[LAK on r2SCAN geometries] amorphous InGaZnO4 (cooled at 3 K/ps), O atom (bonded to 2 In and 1 Zn; 3.63 Å from the defect) at an O vacancy (charge +2; the missing O was bonded to 1 Ga and 2 Zn; nearest metals Ga at 2.0 Å, Zn at 2.1 Å, Zn at 2.7 Å, Ga at 3.1 Å and Ga at 3.1 Å) (remark: such values missed their lab check; a learned potential made the glass; the structure isn't a minimum in HSE06; includes a lasting rearrangement of the glass): C_Q(¹⁷O) = 4.48 MHz
[r2SCAN + one-dimensional multiphonon theory with HSE06 coupling] beta-trisilicon tetranitride, N interstitial, spin-polarized, total moment 0 μB at charge state -1 and 1 μB at charge state -2, not the lowest-energy structure but a metastable one at charge state -1 (remark: one charge is never the lowest (negative U); other routes probably dominate; such values missed their lab check badly, and real capture can be far faster): hole capture cross-section σp at 300 K via direct multiphonon emission, defect charge q = -2 before capture = 2e-17 cm²
[r²SCAN] amorphous In-Ga-Zn oxide (In:Ga:Zn = 1:2:1), O atom (bonded to 2 Ga and 1 Zn; 3.96 Å from the defect) at an O vacancy (charge 0; the missing O was bonded to 1 In and 2 Ga; nearest metals In at 1.6 Å, Ga at 1.7 Å, Ga at 2.1 Å, Ga at 3.5 Å and Ga at 3.7 Å) (remark: not checked against measurements; a learned potential made the glass; with the core hole its sign may differ): initial-state chemical shift of the O 1s binding energy from its mean in the defect-free film = -0.17 eV, initial-state O 1s core-level binding energy shift relative to the same atom in the defect-free structure = 0.05 eV
[r2SCAN+rVV10] a shorted capacitor of tetragonal (P4mm) BaTiO3 (001) between SrO-ended SrRuO3(001) electrodes, 17 cation planes thick, ending in TiO2, at -3% biaxial strain, cubic perovskite SrRuO3 strained to fit the film, abrupt single-domain model (remark: the same calculation in HSE06 missed its lab check; sensitive to spin; carriers spilled into the film in r2SCAN+rVV10, so barriers and fields reflect a pinned band edge, not the interface): electron barrier height for polarization directed away from the interface = 1.45 eV, EC − EF at the interface that the polarisation points towards = -0.02 eV, p-type SBH (polarization away from the interface) = 0.85 eV, p-type Schottky barrier with polarisation pointing towards the interface = 2.31 eV
[r2SCAN+rVV10] initially clean α-Al2O3(0001) surface after adsorption of 5.1 HCl molecules per nm², lateral cell area of 1.37 nm² (remark: from a provisional projection): ⟨ICOHP⟩ of intact Al–O back bonds, before modification, surface Al sites taking up 1 added Cl = -6.94 eV, final-state average ICOHP of the unbroken back bonds to O of surface Al atoms having 1 added Cl neighbors = -5.67 eV
[optB88-vdW//r2SCAN+rVV10] amorphous SiO2 with 4.1×10¹⁴ OH/cm², reaction O-H* + HfCl4 → O-HfCl3* + HCl at a full inhibitor layer of butyl(dimethylamino)dimethylsilane (bound by SiMe2(nBu)(NMe2) + H* → SiC6H15* + C2H7N; 2.1 per nm²), lateral cell area: 1.45 nm² (remark: not checked against measurements; one patch of a glass that a learned potential made; the separated products may be too high; the slab has a lower form): reaction energy between isolated reactants and isolated products = -0.09 eV
[one-shot HSE06 on r2SCAN+rVV10 orbitals and geometries] unsupported 8-cation-layer ZrO2 (100) slab cleaved from the antipolar Pbca phase, clean slab, indexed to a 10.1 × 5.3 × 5.1 Å bulk cell (remark: this method missed its lab check; the k-mesh can miss a band edge): ionization energy (IE) from the bulk VBM to the mean vacuum level of the two faces = 8.50 eV
[r2SCAN+rVV10 on rescaled PBEsol geometries] NiAl in Pm-3m, step along [011] on the Al-ended (100) surface, unreconstructed, one layer high, from the vicinal (3 -1 1) surface with terraces 6.1 Å wide, third lowest-energy edge termination in PBEsol at midway chemical potentials, whose least coordinated atom is Al with 4 neighbours, with 1 more Al atom per period than the crystal and its terraces would have (remark: run without spin, though a magnetic state lies lower; such dipoles came out smaller than the few measured ones): step dipole moment per repeat unit (positive when it reduces the work function) = -0.303 D
[PBE0-D3(BJ)//ωB97X-D3(BJ)] F⁻ + SbCl2⁺ ion-pair channel of gas-phase SbFCl2 under electron impact (remark: not checked against measurements): thermochemical onset at 0 K = 9.59 eV
[r2SCAN+rVV10] Ruddlesden-Popper Ca3Ti2O7, (001) film at -2% biaxial strain, space group Cmc21, the ideal Ruddlesden-Popper cell's axes a ≤ b (remark: this method missed its lab check; the cell is polar, so this may be a frozen ferroelectric's response; r2SCAN+rVV10 missed a lab check of how strain shifts anatase's soft mode): soft-mode frequency along the a axis = 123 1/cm, soft-mode wavenumber along b = 123 1/cm, soft-mode frequency along the c axis = 274 1/cm, soft-mode dielectric strength normalised to the sum over all polar phonons (E ∥ a) = 0.20, Δε_soft/ε_ion along b = 0.20, fraction of the c-axis ionic permittivity due to the soft mode = 0.24
[r2SCAN-D4//ωB97X-D3(BJ)] gaseous PtBr4, name: platinum tetrabromide (remark: not checked against measurements; a ground state's spin is unsure): VIE = 9.38 eV, adiabatic ionization energy = 9.47 eV, vertical electron affinity = 4.30 eV, EA_adiab = 4.37 eV
[r²SCAN] one N atom replacing one O atom in amorphous In-Ga-Zn oxide (In:Ga:Zn atomic ratio 10:1:1), on a threefold-coordinated O site with In neighbors at 2.07, 2.10 and 2.16 Å in the pristine host (remark: a learned potential made the glass; not checked against measurements, and a related check on crystals missed; a single hole may be bound too weakly; one site in one model; in a larger cell the conduction band may take its electrons): effective electron correlation energy (U) = 1.33 eV